First-principles data

| Formula | Space group | System | Method | Result |
|---|---|---|---|---|
| post-perovskite MgGeO<sub>3</sub> | #63 | Nb replacing Ge, 1 out of 6 | PBEsol+SOC | net magnetic moment of the simulation cell (spin only) 0.967 μB; largest local spin magnetic moment μ<sub>spin</sub> 0.611 μB; largest single-atom μ<sub>orb</sub> (magnitude) 0.056 μB |
| MgSc<sub>3</sub>In<sub>2</sub> | - | (110) slab, ~8 Å thick | HSEsol | mean density of states in a window of roughly ±0.2 eV centred on E<sub>F</sub> 0.826 states/eV per atom |
| Cs<sub>2</sub>SnCl<sub>4</sub>Br<sub>2</sub> | #139 | (100) face, t<sub>film</sub> = 7.5 Å | DFT-PBEsol | computed minimum direct band gap 2.392 eV |
| RaCoN<sub>3</sub> | #12 | - | PET-MAD-S 1.6 (machine-learned potential) | bulk modulus 51 GPa |